DFT results

Within rVV10, Bi2BaO4 (space group R-3m) is found to have a lowest zone-center optical phonon frequency (negative if imaginary) of 39.70 1/cm. Within DFT-PBEsol, Pb3SO4I2 (space group Amm2) is found to have a lowest zone-center optical phonon frequency (negative if imaginary) of -114.9 1/cm, an average ε∞ of 7.395 and an orientationally averaged refractive index in the long-wavelength limit of 2.719. NbWTiC3 (space group P3m1) was studied in SevenNet-l3i5 (machine-learned potential), where its lowest zone-center optical phonon frequency (negative if imaginary) equals 110.8 1/cm. Within DFT (r2SCAN), LuCaNaF6 (space group P3) is found to have a lowest zone-center optical phonon frequency (negative if imaginary) of 74.04 1/cm, an average ε∞ of 2.313, an orientationally averaged refractive index in the long-wavelength limit of 1.521 and a Δn (ne − no) of 0.027. Within DFT (r2SCAN), Ti2LiIO6 (space group R3) is found to have a lowest zone-center optical phonon frequency (negative if imaginary) of 40.06 1/cm. Within hybrid DFT (HSE06), InAlLa2Sr4O2 (space group I4/mmm) (lattice fixed to that of Ca4La2AlInO2) is found to have a lowest zone-center optical phonon frequency (negative if imaginary) of -39.88 1/cm. Within B3LYP, RbCl2F (space group P4/mmm) (+1% axial strain in the [100] direction) is found to have a lowest zone-center optical phonon frequency (negative if imaginary) of 56.92 1/cm. Within DFT-PBEsol, stannite Cu2CdSiTe4 (space group I-42m) is found to have a lowest zone-center optical phonon frequency (negative if imaginary) of 41.57 1/cm, a Tr(κL)/3 at 300 K of 5.633 W m-1 K-1, a 300 K lattice thermal conductivity (LTC) transverse to the c axis of 5.931 W m-1 K-1, a lattice contribution to the c-axis thermal conductivity at 300 K of 5.036 W m-1 K-1 and a directionally averaged lattice thermal conductivity at 300 K without isotope scattering of 5.753 W m-1 K-1. Within DFT (r2SCAN), Ga5InB2Sb8 (space group R3m) (-1% axial strain in the [11-20] direction) is found to have a lowest zone-center optical phonon frequency (negative if imaginary) of 24.78 1/cm. Within DFT (r2SCAN), SrH2SnO2BrCl (space group Cm) is found to have a lowest zone-center optical phonon frequency (negative if imaginary) of 58.36 1/cm, an average ε∞ of 3.620 and an orientationally averaged refractive index in the long-wavelength limit of 1.903. Within DFT (LDA), A15 V3Sn (space group Pm-3n) is found to have a lowest zone-center optical phonon frequency (negative if imaginary) of 90.51 1/cm. gallium vanadate (space group Fd-3m) was studied in DFT (r2SCAN), where its lowest zone-center optical phonon frequency (negative if imaginary) equals 117.4 1/cm, its average ε∞ equals 4.397, its orientationally averaged refractive index in the long-wavelength limit equals 2.097 and its Δn (ne − no) equals 0.000.